Computed values

(110)-oriented ordered NiGe₀.₅Si₀.₅ surface (Pmm2), 9.0 Å film; PW91; E_vac − E_F: 4.69 eV
(110)-oriented Ni₃PtFe₂ surface (P4/mmm), 5.4 Å film; GGA-PBEsol; E_vac − E_F: 4.97 eV